Calculations on the reaction MoOF4* + Si* → MoOF3* + SiF* on Mo(110) with rev-vdW-DF2 (remark: this method missed its lab check; the saddle is mainly another motion than the bond's breaking) yield an activation barrier from the separately adsorbed reactants of 0.44 eV.

With optB88-vdW//rev-vdW-DF2, we obtain for the surface step CH3C(C)CCH3* + O* → CH3C(C)CCH2* + OH* on the (0001) face of ruthenium (remark: the same calculation in rev-vdW-DF2 missed its lab check) an activation barrier from the separately adsorbed reactants of 1.42 eV.